Formula  System  Method  Remark  Log10 of the rate of crossing the barrier in s⁻¹ (from the gas at 1 Torr, per free site, 300 °C)  Log10 of the rate of crossing the barrier in s⁻¹ (from the gas at 1 Torr, per free site, 400 °C)  Log10 of the rate constant of crossing the barrier in s⁻¹ (from the adsorbed state, 100 °C)  Log10 of the rate constant of crossing the barrier in s⁻¹ (from the adsorbed state, 200 °C)  Log10 of the rate constant of crossing the barrier in s⁻¹ (from the adsorbed state, 300 °C)  Log10 of the rate constant of crossing the barrier in s⁻¹ (from the adsorbed state, 400 °C)
α-cristobalite SiO₂(101) surface with a single-silanol density of 4.9 nm⁻²  reaction O-AlMeCl* + NH3 → O-AlCl(NH2)* + CH4 (co-reactant's ligand exchange; following O-H* + AlMe2Cl → O-AlMeCl* + CH4; the grafted Al is bonded to one O and one OH of the surface), surface supercell of 1.63 nm²  transition-state theory on rev-vdW-DF2//r²SCAN+rVV10  r2SCAN+rVV10 missed its lab check on barriers  0.7  0.8  -3.7  -0.5  1.6  3.1